gas-phase reaction MoO2(acac)2 + SiH4 ⟶ Mo(SiH3O)(acac)2(OH), an addition, acac: acetylacetonate by ωB97X-D3(BJ) → distance in the product between the formerly bonded H and Si atoms 4.85 angstrom, product Mayer bond order for the broken hydrogen–silicon bond 0.00, distance between the newly bonded H and O atoms in the product 0.97 angstrom, MBO(H–O) for the new bond in the product 0.94, distance between the newly bonded Si and O atoms in the product 1.64 angstrom, MBO(Si–O) for the new bond in the product 1.11